SrLa4Pt4 (I4/m) by r2SCAN meta-GGA => degree of elongation of the equilibrium particle shape 1.04, flatness of the minimum-surface-energy crystal shape 1, dominant facet family's share of the equilibrium crystal shape (ECS) area 29 %, ⟨γ⟩_Wulff 0.697 J m⁻², 5 nm particle formation energy -0.922 eV per atom, degree of sphericity of the equilibrium crystal habit 0.89